DFT results

When Ba2Pd4GaSn (Pmm2) is calculated with r2SCAN+rVV10, the energy above competing phases is 31 meV/atom and the states at Fermi level is 0.37 per eV per atom. We ran r2SCAN+rVV10 on Tl3BaCl5 (I4/mmm) and found that its energy above competing phases is 35 meV/atom. When KZnSb2 (P4/nmm) is calculated with r2SCAN+rVV10, the energy above competing phases is 57 meV/atom and the states at Fermi level is 0.27 per eV per atom. We ran r2SCAN+U on K4MgCr2F11 (C2/c) and found that its energy above competing phases is 35 meV/atom. When MgIn2Se4 (I-42m) is calculated with r2SCAN+rVV10, the energy above competing phases is 13 meV/atom. When LuAg2Zn (Fm-3m) is calculated with DFT (r2SCAN), the energy above competing phases is 83 meV/atom. When K2CoO2 (Cmcm) is calculated with r2SCAN+rVV10, the energy above competing phases is 110 meV/atom. We ran DFT (r2SCAN) on V2O2(OH)3 (Cm) and found that its energy above competing phases is 3 meV/atom.